Task: estimate the r2SCAN result for an O atom (bonded to 2 In and 1 Ga; 3.83 Å from the defect) at an O vacancy holding one H (charge +1; as H on metal; the missing O was bonded to 4 In; nearest metals In at 2.2 Å, In at 2.3 Å, In at 2.5 Å, In at 2.5 Å and Ga at 3.5 Å) in a-InGaZnO4 at a low density of 5.53 g/cm³ (remark: such values missed their lab check; a learned potential made the glass).
Answer: ¹⁷O quadrupole coupling C_Q (eQV_zz/h) 6.90 MHz and η_Q 0.16